Computed values

| formula | space group | system | functional | remark | result |
|---|---|---|---|---|---|
| unsupported 5-cation-layer Hf0.5Zr0.5O2 (211) slab cleaved from the antipolar Pbca phase | - | indexing cell 10.0 × 5.2 × 5.1 Å, Hf–Zr alternating-plane order, in-plane strain relaxed, as-cut areas, bare faces | PBEsol on r2SCAN+rVV10 geometries | not checked against measurements | γ_surf (mean of both faces) 1.19 J m-2; energy with respect to the bulk monoclinic (P21/c) phase 375.9 meV per cation; total energy of the corresponding bulk phase relative to the bulk m-phase (P21/c) 40.9 meV per cation; abs(E_vac(top face) − E_vac(bottom face)) 0.05 eV |
| ordered Mg0.5Zn0.5O | Pmc2_1 | interstitial platinum, atomically ordered alloy | DFT-r2SCAN | the spin is unsure; a lower state may be missing | number of unpaired electrons (q = +4) 0.0; number of unpaired electrons (q = +3) 1; number of unpaired electrons (q = +2) 0.0; number of unpaired electrons (q = +1) 1; number of unpaired electrons (q = 0) 0.0 |
| zinc blende Al0.67Sc0.33N with Si on 8.33% of the cation sites and C on 8.33% of the anion sites | - | stress-free, one quasi-random Al28Sc16Si4C4N44 cell | DFT-PBEsol | not checked against measurements | energy relative to the wurtzite phase 99.3 meV per formula unit |
| amorphous In-Ga-Zn oxide (In:Ga:Zn = 1:1:2) | - | In atom (neighbours O at 2.09, 2.16, 2.16, 2.31 and 2.57 Å; nearest metal Ga at 3.18 Å; 2.05 Å from the defect) with the most spin in its sphere at an O vacancy with one H 3.6 Å away (charge 0; as H on metal; the missing O was bonded to 1 In, 1 Ga and 2 Zn; the metals nearest to the vacant site are In at 2.0 Å, In at 2.0 Å, Zn at 2.1 Å, Ga at 2.6 Å and Zn at 3.3 Å) | LAK on r2SCAN geometries | not checked against measurements; a learned potential made the glass; it may ionize in a larger cell; the isotropic part lacks core polarization; this form is never the stable one in HSE06 | A_iso(¹¹⁵In) 1980 MHz; ¹¹⁵In hyperfine interaction along the principal axis of weakest coupling 1923 MHz; ¹¹⁵In hyperfine coupling tensor principal component (intermediate in magnitude) 1928 MHz; A_max(¹¹⁵In) (hyperfine principal value of largest magnitude) 2090 MHz |